compound & symmetry & case & functional & remark & result \\
\hline
(110)-oriented Y₅Ir₂ surface & C2/c & top layer Y, then Ir & DFT (r2SCAN) & - & surface energy σ 1.2 J m⁻² \\
AgPO₃ & P2₁/c & vacant oxygen site (VO), 4e site at (0.38, 0.73, 0.06), most favorable growth conditions for the defect & r2SCAN with HSE06 band edges & further charges may be stable & formation energy ΔEf with the Fermi level at the center of the bandgap 1.39 eV \\
BaAgSb & P6₃/mmc & substitutional oxygen impurity at the antimony site (OSb), at the allowed chemical potentials that minimize its formation energy & r2SCAN+rVV10 with HSE06 band edges & - & formation energy E_f of the defect with charge +1 for a Fermi level at the top of the valence band 3.44 eV; formation energy E_f of the defect with charge 0 for a Fermi level at the top of the valence band 3.00 eV; formation energy E_f of the defect with charge -1 for a Fermi level at the top of the valence band 3.01 eV; formation energy E_f of the defect with charge -2 for a Fermi level at the top of the valence band 3.57 eV; formation energy E_f of the defect with charge -3 for a Fermi level at the top of the valence band 4.38 eV \\
GaAl₂N₃ & Cc & vacant nitrogen site (VN), at (0.37, 0.41, 0.12), Wyckoff 4a & hybrid DFT (HSE06) & - & (3+/2+) CTL above the VBM 0.53 eV; (3+/2+) CTL below the CBM 4.03 eV; (2+/+) CTL above the VBM 0.70 eV; (2+/+) CTL below the CBM 3.86 eV; (+/0) CTL above the VBM 3.64 eV; (+/0) CTL below the CBM 0.93 eV \\